Calculated properties

r²SCAN run on BaBi4O9 (Cmc21) finished: bulk modulus B_0 = 55 GPa
r²SCAN run on MgPt2Al (Fm-3m, cubic), (221) surface plane finished: vacuum work function = 4.24 eV
HSE06 with spin-orbit coupling where it matters, over all directions run on Sc3GaO6 (R-3, rhombohedral) finished: average electron effective mass = 3.08 m0
r²SCAN run on LaPdGe2 (Cmcm, orthorhombic) finished: ρ = 7.66 g/cm³, signed distance to the hull of all other phases (positive above) = -5 meV atom⁻¹, crystal binding energy relative to isolated atoms = 4.83 eV/atom, density of states at the Fermi level = 0.34 per eV per atom
r²SCAN+rVV10 run on Na2BaSi4 (Ima2, orthorhombic) finished: shear modulus = 18 GPa, Young's modulus E = 44 GPa
r²SCAN run on BaPdTl (Pbcm, orthorhombic), (102) surface plane finished: vacuum work function = 2.68 eV
HSE run on Zn2Ge3O8 (P4332) finished: computed bandgap = 4.58 eV
r²SCAN run on Sr24Nb15O60(AsO4) (R3m) finished: computed bandgap = 4.95 eV